Calculated properties

| Compound | Space group | Functional | Nearest neighbours (La–Ru) [Å] | Nearest neighbours (Y–Ru) [Å] |
|---|---|---|---|---|
| La2Y2Ru | C2/m | DFT (r2SCAN) | 2.68 | 2.78 |